Calculated properties

Formula	Space group	System	expt.	Functional	Remark	Result
rhombohedral BiSbTe$_{3}$	R3m, No. 160	-	-	HISS+SOC	-	calculated smallest direct gap 0.242 eV
tetragonal CaAg$_{2}$Si$_{2}$	I4/mmm, No. 139	ε$_{biax}$ = -1.2% in the (100) plane	-	OFR2	-	calculated band gap 0.0 eV
Ga6P2AsSb3	P3m1	-	-	PET-MAD-S 1.6 (machine-learned potential)	-	elastic constant C44 33.04 GPa; Poisson's ratio (Hill average) 0.246; Vickers hardness (empirical estimate) 5.476 GPa; longitudinal speed of sound in a polycrystal 4.583 km/s; transverse speed of sound in a polycrystal 2.661 km/s; elastic Debye temperature 301.2 K
hexagonal ordered HfZrCSe$_{0.5}$S$_{0.5}$	P$\bar{6}$m2, No. 187	P$\bar{6}$m2 ordering, 32% unlike pairs	-	DFT-r2SCAN	-	lattice constant a 3.428 Å; lattice constant c 12.31 Å; density 8.938 g/cm³; mean distance to the nearest neighbour 2.412 Å
monoclinic FeMnSe$_{3}$	P2$_{1}$/m, No. 11	-	-	DFT-HSE06	-	calculated band gap 0.0 eV
hexagonal Hf$_{3}$Ti$_{3}$CoSb$_{2}$	P$\bar{6}$2m, No. 189	keeping the Hf$_{3}$Zr$_{3}$CoSb$_{2}$ lattice	-	SG4	-	density of states within about 0.2 eV of the Fermi level 0.848 states/eV per atom
C6H2Cl2O4	P21/c	+1% biaxial strain in the (001) plane	-	rVV10	doubtful: the cell isn't fully relaxed	electron effective mass 3.52 m_e
orthorhombic V$_{6}$Cr$_{5}$Tl	Immm, No. 71	-	-	DFT-PBEsol	doubtful: the average over energy may be far from the value at the Fermi level itself, and can even change the other way	density of states within about 0.4 eV of the Fermi level 0.866 states/eV per atom
tetragonal SnS$_{2}$	P4$_{2}$/nmc, No. 137	-	SnS2 (CdI2 type (C6), P-3m1): smallest direct gap 2.88 eV (direct transition, optical absorption)	rVV10	-	calculated smallest direct gap 0.597 eV
trigonal Mo$_{4}$TiSe$_{8}$Te$_{2}$	P3m1, No. 156	-	-	r2SCAN+rVV10	-	volume 22 Å³/atom
rhombohedral V$_{5}$C$_{3}$P$_{2}$	R$\bar{3}$m, No. 166	keeping the Ti$_{5}$C$_{3}$P$_{2}$ lattice	-	DFT-HSE06	-	density of states within about 0.2 eV of the Fermi level 0.454 states/eV per atom
Au2HfSSe2	C2/m	-	-	DFT-HSE06	-	calculated band gap 1.1 eV